Simulation summary

ordered YAs0.25Sb0.75 (Cmmm, no. 65) by DFT (r2SCAN) => V/N 28.6 Å3/atom
Ti8Re (I4/mmm) by DFT (PBEsol) (remark: doubtful: the cell is unstable against strain in DFT) => C11 -175.1 GPa, C12 440.3 GPa, C13 106.7 GPa, C33 180.9 GPa, C44 46.56 GPa
Fe5Ga2Si (I4/mmm, no. 139) by MACE-MPA-0 (machine-learned potential) => heat of formation -0.20 eV/atom
Pt4Cd3Al (I4/mmm) by HSEsol => V/N 15.9 Å3/atom
BiGaAs2 (R3m, no. 160) by PET-OMat-S (machine-learned potential) (remark: doubtful: it includes the strain energy of another functional's geometry) => heat of formation 0.06 eV/atom
Sc3Ga2Al2N7 (R3m, no. 160), uniaxial strain ε = +1.2% along [11-20] by PET-OMat-S+D3(BJ) (machine-learned potential) => V/N 10.0 Å3/atom
ordered HgSe0.75Te0.25 (R3m, no. 160), -2% equibiaxial strain in (0001) by DFT (r2SCAN) => strain energy E_s 6.236 meV per atom, mean in-plane stress (negative in compression) -1.588 GPa
Ir4SiGe (Pmn21) by PET-MAD-S 1.6 (machine-learned potential) => V/N 13.8 Å3/atom